| Crystal | Symmetry | Functional | Result |
|---|---|---|---|
| tetragonal Fr<sub>2</sub>KMnF<sub>6</sub> | I4/mmm, #139 | r²SCAN+U shifted to the HSE06 gap | refractive index at 589 nm (across c) 1.57; refractive index at 589 nm (along c) 1.53 |
| orthorhombic Ba<sub>2</sub>NiSb<sub>2</sub> | Ibam, #72 | r²SCAN+rVV10 | volume 33.5 Å³ per atom |
| monoclinic La<sub>3</sub>Au<sub>3</sub>Al | C2/m, #12 | r2SCAN | states at the Fermi level per eV per atom of its element (La 5d) 1.15; states at the Fermi level per eV per atom of its element (La 4f) 0.12; states at the Fermi level per eV per atom of its element (Au 5d) 0.073; states at the Fermi level per eV per atom of its element (Al 3p) 0.78 |
| Pb2ScPaO6 | C2/m | r²SCAN shifted to the HSE06 gap | onset of direct absorption at 1 per μm 3.14 eV; calculated onset above band gap 0.20 eV; onset of direct absorption at 10 per μm 4.30 eV; direct absorption at 589 nm 0.00 per μm; efficiency of an ideal solar cell 0.5 μm thick by direct absorption 2.9 % |